First-principles data

When O4Sn2Ti (space group P42/mbc, tetragonal) is calculated with r²SCAN with independent particles and HSE06's gap, the limiting solar efficiency of a film 30 nm thick is 4.2 %. We ran r²SCAN+rVV10 with independent particles and HSE06's gap on AuBr3K (space group C2/m, monoclinic) (remark: on HSE06's gap) and found that its limiting solar efficiency of a film 30 nm thick is 19.9 % and its absorption coefficient at 589 nm is 32.43 per μm. We ran r²SCAN with independent particles and HSE06's gap on LiRhSnTi (space group F-43m, cubic) and found that its limiting solar efficiency of a film 30 nm thick is 14.1 %.